| formula | symmetry | method | result |
|---|---|---|---|
| HfSn2 | P6222 | r²SCAN | calculated density 10.34 g cm⁻³; E$_{hull}$ (compound itself excluded from the hull) -2 meV/atom; crystal binding energy relative to isolated atoms 4.56 eV per atom; DOS(E$_F$) 0.38 per eV per atom |
| tetrafluorobenzoquinone (C$_6$O$_2$F$_4$) | P2$_1$/c | r2SCAN+rVV10 | calculated density 2.17 g cm⁻³; E$_{hull}$ (compound itself excluded from the hull) 407 meV/atom; crystal binding energy relative to isolated atoms 5.41 eV per atom |
| intermetallic Fe$_2$Ir | Cmcm | r²SCAN | calculated density 12.92 g cm⁻³; E$_{hull}$ (compound itself excluded from the hull) 19 meV/atom; crystal binding energy relative to isolated atoms 5.63 eV per atom; DOS(E$_F$) 0.41 per eV per atom |
| intermetallic Sc$_3$Rh$_2$Hg$_3$ | P$\bar{6}$2m | r²SCAN | calculated density 10.18 g cm⁻³; E$_{hull}$ (compound itself excluded from the hull) 6 meV/atom; crystal binding energy relative to isolated atoms 3.71 eV per atom; DOS(E$_F$) 0.56 per eV per atom |